Sn3SiGe4 [P3m1, no. 156], neutral germanium-site vacancy (VGe) (site 3 of 4), 32-atom supercell by DFT (PBE) => mean outward displacement of first-shell atoms from the defect site -0.308 Å, maximum host-atom displacement Δr_max 0.608 Å
ZnGaAlO4 [Imma, no. 74], neutral aluminum-site vacancy (VAl), 28-atom supercell by DFT (r2SCAN) => mean outward displacement of first-shell atoms from the defect site 0.221 Å, maximum host-atom displacement Δr_max 0.253 Å
Ba2OI2 [Ibam, no. 72], neutral oxygen-site vacancy (VO), 30-atom supercell by DFT (LDA) => mean outward displacement of first-shell atoms from the defect site 0.203 Å, maximum host-atom displacement Δr_max 0.256 Å
W3MoS7Se [P3m1], neutral S vacancy (site 7 of 7), 48-atom cell by PBE+D3(BJ) => mean outward displacement of first-shell atoms from the defect site -0.032 Å, maximum host-atom displacement Δr_max 0.039 Å
ScInYGaN4 [P2/m, no. 10], neutral antisite indium on the scandium sublattice (InSc), 32-atom supercell by DFT (PBEsol) => mean outward displacement of first-shell atoms from the defect site 0.049 Å, maximum host-atom displacement Δr_max 0.131 Å
HfZr2N3 [P-3m1, no. 164], neutral antisite hafnium on the zirconium sublattice (HfZr) (site 2 of 2), 36-atom supercell by DFT (PBE) => mean outward displacement of first-shell atoms from the defect site -0.022 Å, maximum host-atom displacement Δr_max 0.023 Å
In2SeS [Pmn21, no. 31], neutral antisite selenium on the indium sublattice (SeIn) (next to 1 In and 3 S), 32-atom supercell by DFT (PBEsol) => mean outward displacement of first-shell atoms from the defect site 0.097 Å, maximum host-atom displacement Δr_max 0.471 Å
MoSiC2 [P3m1, no. 156], neutral silicon-site vacancy (VSi) (site 1 of 2), 32-atom supercell by DFT (r2SCAN) => mean outward displacement of first-shell atoms from the defect site 0.230 Å, maximum host-atom displacement Δr_max 0.235 Å
chalcopyrite CdGeAs2 [I-42d], neutral Cd vacancy, 32-atom cell by DFT (r2SCAN) => mean outward displacement of first-shell atoms from the defect site -0.280 Å, maximum host-atom displacement Δr_max 0.304 Å
MgCaZnO3 [P3m1, no. 156], neutral zinc-site vacancy (VZn), 24-atom supercell by DFT (PBEsol) => mean outward displacement of first-shell atoms from the defect site 0.270 Å, maximum host-atom displacement Δr_max 0.273 Å
C15 TaV2 [Fd-3m], neutral Ta vacancy, 24-atom cell by DFT (r2SCAN) => mean outward displacement of first-shell atoms from the defect site 0.051 Å, maximum host-atom displacement Δr_max 0.082 Å
Ge5SiN8 [I-4, no. 82], neutral nitrogen-site vacancy (VN) (next to 3 Ge), 28-atom supercell by DFT (PBE) => mean outward displacement of first-shell atoms from the defect site -0.104 Å, maximum host-atom displacement Δr_max 0.189 Å
NaPt2Se3 [P63mc, no. 186], neutral antisite sodium on the platinum sublattice (NaPt) (6-fold site), 24-atom supercell by DFT (PBEsol) => mean outward displacement of first-shell atoms from the defect site 0.297 Å, maximum host-atom displacement Δr_max 0.370 Å
ScInN2 [R-3m], neutral Sc-on-In antisite, 28-atom cell by DFT (r2SCAN) => mean outward displacement of first-shell atoms from the defect site -0.045 Å, maximum host-atom displacement Δr_max 0.051 Å
Zr5Al2C3 [C2/m, no. 12], neutral antisite carbon on the aluminum sublattice (CAl), 30-atom supercell by DFT (PBEsol) => mean outward displacement of first-shell atoms from the defect site -0.039 Å, maximum host-atom displacement Δr_max 0.176 Å
MoWTe4 [P-1, no. 2], neutral tellurium-site vacancy (VTe) (site 1 of 4), 24-atom supercell by rVV10 => mean outward displacement of first-shell atoms from the defect site -0.162 Å, maximum host-atom displacement Δr_max 0.205 Å
ThRu3B2 [P6/mmm, no. 191], neutral ruthenium-site vacancy (VRu), 36-atom supercell by DFT (r2SCAN) => mean outward displacement of first-shell atoms from the defect site 0.006 Å, maximum host-atom displacement Δr_max 0.267 Å
WPt [P4/mmm, no. 123], neutral tungsten-site vacancy (VW), 32-atom supercell by DFT (PBE) => mean outward displacement of first-shell atoms from the defect site -0.013 Å, maximum host-atom displacement Δr_max 0.044 Å
hafnium nitride [P63/mmc, no. 194], neutral hafnium-site vacancy (VHf), 36-atom supercell by DFT (PBEsol) => mean outward displacement of first-shell atoms from the defect site 0.095 Å, maximum host-atom displacement Δr_max 0.098 Å
Sn3GeO8 [Immm, no. 71], neutral tin-site vacancy (VSn) (site 2 of 2), 24-atom supercell by DFT (PBEsol) => mean outward displacement of first-shell atoms from the defect site 0.044 Å, maximum host-atom displacement Δr_max 0.090 Å
Au3Ag3In2 [P2, no. 3], neutral indium-site vacancy (VIn), 32-atom supercell by DFT (r2SCAN) => mean outward displacement of first-shell atoms from the defect site -0.084 Å, maximum host-atom displacement Δr_max 0.271 Å
CoNi3Si8 [Pm-3m, no. 221], neutral antisite silicon on the nickel sublattice (SiNi), 24-atom supercell by DFT (PBEsol) => mean outward displacement of first-shell atoms from the defect site 0.082 Å, maximum host-atom displacement Δr_max 0.082 Å
cubic STO [Pm-3m, no. 221], neutral antisite titanium on the strontium sublattice (TiSr), 35-atom supercell by DFT (LDA) (remark: doubtful: the cell's symmetry or starting geometry may have kept it from a lower structure) => mean outward displacement of first-shell atoms from the defect site -0.066 Å, maximum host-atom displacement Δr_max 0.135 Å
Ga4Se3S [R3m, no. 160], neutral antisite gallium on the selenium sublattice (GaSe) (site 2 of 3), 32-atom supercell by PBE+D3(BJ) => mean outward displacement of first-shell atoms from the defect site 0.028 Å, maximum host-atom displacement Δr_max 0.108 Å